Crystal  Space group  Case  Theory  Remark  Result
Mg3CdTe4  P-43m  interstitial Mo, an ordered alloy  DD-RSH-CAM  the guest may have taken a host atom's site  d_min(Mo–Te), q = -1 2.86 Å
CdTe  -  molybdenum interstitial  r²SCAN+rVV10  -  d_min(Mo–Te), q = +3 3.04 Å; d_min(Mo–Te), q = +2 2.99 Å; d_min(Mo–Te), q = +1 2.88 Å